Calculated properties

We ran DFT (PBE) on Rb2CdICl3 in Immm (remark: doubtful: the cell and its end members may not have kept one structure) and found that its energy of mixing from Rb2CdCl4 and Rb2CdI4 in the I4/mmm structure is 52.62 meV/atom.
We ran DFT (PBE) on Rb2CdI2Cl2 in #139 (remark: doubtful: the cell and its end members may not have kept one structure) and found that its energy of mixing from Rb2CdCl4 and Rb2CdI4 in the I4/mmm structure is -32.76 meV/atom.